MACE-MPA-0 (machine-learned potential) predicts that IrRh2Co5 [I4/mmm] has a cell volume per atom of 12.5 Å^3/atom.